Ru(0001)-(2×2) with 0.25 ML of O in hcp sites, surface Ru atom (bonded to H, O and 9 Ru, and to B of the adsorbate; 1.0 Å below the adsorbate-free surface's top heavy atom) beside intact adsorbed BH3, coverage 0.99 per nm²; r2SCAN on r2SCAN+rVV10 geometries (remark: at best metastable, as a reacted form is lower); Bader charge of Ru (ground state) 0.27 e; Bader charge of Ru (with the core hole, counting its charge) -0.05 e
As2Se3 [C2/m, No. 12], Si_i center; hybrid DFT (HSE06); distance from the Si atom to its nearest neighbour, Se (charge +4) 2.26 Å; distance from the Si atom to its nearest neighbour, Se (charge +2) 2.21 Å; distance from the Si atom to its nearest neighbour, Se (charge 0) 2.25 Å
the gas-phase dissociative ionization e⁻ + Ta(NtBu)(OH) → Ta(OH)⁺ + NtBu + 2 e⁻; ωB97M-V//ωB97X-D3(BJ) (remark: not checked against measurements; spin-contaminated; a ground state's spin is unsure); thermochemical threshold energy at 0 K 12.91 eV
wurtzite Al0.75Sc0.25N doped with Zn on 18.8% of cation sites and charge-compensated by vacancies on 6.25% of the N sites, stress-free, one quasi-random Al27Sc12Zn9N45 cell, uniform polarization reversal through the layered hexagonal structure; DFT (PBEsol); spontaneous polarization (half the charge switched along c) 98.2 μC/cm²